First-principles data

formula & symmetry & theory & result \\
\hline
RbLiSeF$_6$ & P312 & DFT-r2SCAN & shortest Se–F distance 1.95 Å; shortest Li–F distance 2.04 Å; shortest Rb–F distance 2.80 Å \\
SrMgPd2Zn2 & P-3m1 & DFT-r2SCAN & interband imaginary permittivity ε″ at 0.5 eV 58; interband imaginary permittivity ε″ at 0.75 eV 25; interband imaginary permittivity ε″ at 1 eV 30; interband imaginary permittivity ε″ at 1.25 eV 12; interband imaginary permittivity ε″ at 1.5 eV 9.7; interband imaginary permittivity ε″ at 2 eV 15 \\
C$_7$H$_8$Br$_2$ & P$\bar{1}$ & r2SCAN+rVV10 & elastic stiffness constant C$_{24}$ -0.4 GPa; elastic stiffness constant C$_{25}$ -2.9 GPa; elastic stiffness constant C$_{26}$ 0.1 GPa; elastic stiffness constant C$_{34}$ -0.2 GPa; elastic stiffness constant C$_{35}$ -1.3 GPa; elastic stiffness constant C$_{36}$ -3.1 GPa \\
Fe$_2$Co$_5$Si & Pbam & DFT-r2SCAN & shortest Co–Si distance 2.36 Å; shortest Fe–Co distance 2.39 Å \\